{"compound": "hydrogen-passivated silicon (110) surface outside the reaction site", "system": "reaction SiCl4(g) → SiCl3* + Cl* (dissociative adsorption) at two bonded surface atoms (bare Si and bare Si), A = 1.25 nm² per surface cell", "method": "HSE06-D3(BJ)//r2SCAN+rVV10 with a ωB97M-V cluster correction", "remark": "not checked against measurements", "adsorption energy before reaction (negative if bound) [eV]": -0.48, "reaction energy (from the separated reactants to the product) [eV]": -2.37}
{"compound": "a-InGaZnO4 (cooling rate 270 K/ps)", "system": "Ga atom (bonded to 5 O; 2.28 Å from the defect) at interstitial H (charge -1; as a hydroxyl; nearest metals Ga at 2.3 Å, Ga at 2.3 Å, Zn at 2.4 Å, Zn at 2.5 Å and In at 3.2 Å)", "method": "r2SCAN", "remark": "not checked against measurements; a learned potential made the glass; metals trap two of the electrons, and in HSE06 such forms are almost never as stable as charge +1; includes a lasting rearrangement of the glass; without the cell's charged background, about 0.2 eV higher per unit of positive charge; with the core hole its sign may differ", "initial-state Ga 1s binding-energy shift (relative to its element's mean in the defect-free film) [eV]": 0.11, "initial-state Ga 1s binding-energy shift (relative to the same atom without the defect) [eV]": 0.39}
{"compound": "0.50 ML O/W(110) in the (2×1) phase (3-fold hollow sites)", "system": "inhibitor layer of (dimethylamino)trimethylsilane (bound by SiMe3(NMe2) → SiC3H9* + C2H6N*), in-plane cell area 1.70 nm², areal density of 0.6 molecules/nm²", "method": "r2SCAN+rVV10", "remark": "sensitive to the site", "fraction of the surface covered by the molecules' van der Waals spheres": 0.32, "diameter of the widest opening [Å]": 8.6, "mean height of the molecules' top atoms above the surface [Å]": 3.8}
{"compound": "single Mn atom on free-standing ML 1H-WS2 with one empty S column", "method": "HSE06+rVV10 on r2SCAN+rVV10 geometries", "remark": "not checked against measurements; assumes that the spin changes freely", "barrier to pass through the sheet from where it lands [eV]": 4.85}
{"compound": "baddeleyite-type hafnia", "system": "F at the O position neighboring interstitial H (F_O–H_i), on O bonded to 4 Hf at 2.20 Å on average, magnetization 1 μB per cell at charge -1 and 0 μB per cell at charge -2, not the lowest-energy form at charge -1", "method": "r2SCAN", "remark": "it has rearranged away from the named sites; one charge is never the lowest (negative U); such energies were too low in their lab check", "vertical photoionization energy (electron release from charge -2) [eV]": 1.00}
{"compound": "amorphous Al2O3 with 7.2 OH per nm²", "system": "reaction WF6 → WF5* + F* at a full inhibitor layer of aniline (bound by aniline + OH* → C6H6N* + H2O; 4.5 per nm²), less one molecule per cell,, 1.11 nm² cell, gas at 10 Pa", "method": "transition-state theory on HSE06-D3(BJ)//r2SCAN+rVV10", "remark": "not checked against measurements; an unconfirmed saddle; its electronic state is in doubt; one patch of a glass that a learned potential made; the product can fall back, so it assumes a further step that takes 1 s; the slab has a lower form; with estimated vibrations", "log10 of the net rate per site in s⁻¹, ignoring competing reactions (250 °C)": -12.7, "log10 of the net rate per site in s⁻¹, ignoring competing reactions (400 °C)": -11.6, "log10 of the net rate per site in s⁻¹, ignoring competing reactions (550 °C)": -11.9}
{"compound": "non-crystalline In–Ga–Zn oxide with [In]:[Ga]:[Zn] = 1:3:2", "system": "Ga atom (bonded to 4 O at 1.82 to 1.90 Å) (the lower in coupling of 2 such), pristine structure from quench run 1", "method": "LAK on r2SCAN geometries", "remark": "such values missed their lab check; a learned potential made the glass", "quadrupole coupling C_Q of ⁷¹Ga [MHz]": -15.9}
{"compound": "indium zinc oxide (amorphous, 1 In per 2 Zn)", "system": "Zn atom (bonded to 4 O; 3.87 Å from the defect) at an O vacancy holding one H (charge -1; as H on metal; the missing O was bonded to 4 In; nearest metals In at 1.9 Å, In at 2.2 Å, In at 2.3 Å, In at 2.7 Å and Zn at 2.9 Å)", "method": "r2SCAN", "remark": "not checked against measurements; a learned potential made the glass; it may ionize in a larger cell; metals trap two of the electrons, and in HSE06 such forms are almost never as stable as charge +1; without the cell's charged background, about 0.2 eV higher per unit of positive charge; with the core hole its sign may differ", "initial-state Zn 1s binding-energy shift (relative to its element's mean in the defect-free film) [eV]": -0.21, "initial-state Zn 1s binding-energy shift (relative to the same atom without the defect) [eV]": -0.08}